First-principles data

Ru6 Si4 Sr1 Zr1 (P6/mmm, #191) (under 8 GPa pressure) was studied in PBEsol, where its DOS within ~0.4 eV of EF equals 0.803 states/eV per atom. W3ZrS4Se4 (P-6m2) was studied in PBE+D3(BJ), where its DOS within ~0.4 eV of EF equals 0.232 states/eV per atom. Within r2SCAN, Au2In3Sn (R3m) is found to have a DOS within ~0.4 eV of EF of 0.323 states/eV per atom. W2MoReS8 (Cm) was studied in PBE+D3(BJ), where its DOS within ~0.4 eV of EF equals 0.232 states/eV per atom. Within PBE, hexagonal Mg2Ni (P6222) (at 5 GPa) is found to have a DOS within ~0.4 eV of EF of 0.479 states/eV per atom. Within PBE, C1 N5 V5 Zr1 (P3m1, #156) (-1% isotropic strain within the (0001) plane) is found to have a DOS within ~0.4 eV of EF of 0.442 states/eV per atom. Within r2SCAN, HfOs2 Laves phase is found to have a DOS within ~0.4 eV of EF of 0.825 states/eV per atom. Fe1 Mn1 Ni2 (Pmmm, #47) was studied in PBEsol, where its DOS within ~0.4 eV of EF equals 0.919 states/eV per atom and its highest spin moment of any atom equals 2.793 Bohr magnetons. CoNiSi4 (C2/m) (-0.75% biaxial strain in the (001) plane) was studied in PBEsol, where its DOS within ~0.4 eV of EF equals 0.177 states/eV per atom, its E(ε) − E(0) equals 1.271 meV atom⁻¹ and its mean in-plane normal stress in the tension-positive convention equals -2.135 GPa. spinel Co2SiO4 (-3% isotropic strain within the (001) plane) was studied in PBE (remark: doubtful: the average over energy may be far from the value at the Fermi level itself, and can even change the other way), where its DOS within ~0.4 eV of EF equals 0.557 states/eV per atom. Mo2 Nb1 S8 V1 (P-6m2, #187) was studied in PBE+D3(BJ), where its DOS within ~0.4 eV of EF equals 0.319 states/eV per atom, its spin polarization around the Fermi energy equals -14.63 % and its highest spin moment of any atom equals 0.754 Bohr magnetons. Au1 Bi1 (P3m1, #156) (fixed AuIn cell) was studied in revTPSS, where its DOS within ~0.4 eV of EF equals 0.458 states/eV per atom.